MgCdSe2 (Cm)
functional: r2SCAN+rVV10 and r2SCAN
remark: signs depend on the cell's orientation
piezoelectric strain constant d31: -7.1 pC/N
piezoelectric strain constant d32: 2.3 pC/N
piezoelectric strain constant d33: 4.9 pC/N
piezoelectric strain constant d35: 1.5 pC/N

RuC4O4F6 (P-1)
functional: r2SCAN+rVV10
average on-site harmonic force constant for ruthenium: 449 N/m
average on-site harmonic force constant for carbon: 849 N/m
average on-site harmonic force constant for oxygen: 452 N/m
average on-site harmonic force constant for fluorine: 285 N/m

Ba3HfO9Sn2 (P-3m1, trigonal)
functional: r2SCAN meta-GGA
effective LO phonon energy ħω_LO: 62 meV

Ba2MgP2 (Ibam), at 300 K
functional: r2SCAN+rVV10
a-axis lattice thermal conductivity of a single 100 nm grain: 1.3 W/mK
lattice contribution to the thermal conductivity along b within one grain of size 100 nm: 1.1 W/mK
phonon thermal conductivity in the c direction inside one 100 nm grain: 2.2 W/mK

GaO3PS (P1, triclinic)
functional: r2SCAN meta-GGA
specific heat c_v at 298 K: 0.573 J/g·K

GeSe3TeZr (Cmc21, orthorhombic), electrons in the conduction band
functional: HSE06 + SOC
Seebeck coefficient at 900 K and a carrier concentration of 1e+18 cm⁻³: -466 uV/K
Seebeck coefficient at 900 K and a carrier concentration of 1e+19 cm⁻³: -444 uV/K
Seebeck coefficient at 900 K and a carrier concentration of 1e+20 cm⁻³: -255 uV/K
Seebeck coefficient at 900 K and a carrier concentration of 1e+21 cm⁻³: -89 uV/K

Sc2(HPO3)3 (P63/m)
functional: r2SCAN meta-GGA
E_f: -2.42 eV per atom

Pb2CoWO6 (C2/m)
functional: HSE06 hybrid DFT
optical dielectric constant: 6.00
refractive index (RI): 2.45
optical anisotropy Δn: 0.066
reflectance in the transparent region below the gap: 0.177
electronic contribution to the polarizability: 19.1 Å³ per formula unit